DFT results

LiScS2 (R-3m), -3% biaxial strain in the (0001) plane, other dimensions held; PET-OMAD-S+D3(BJ) (machine-learned potential); lowest zone-center optical phonon frequency (negative if imaginary): 232.1 1/cm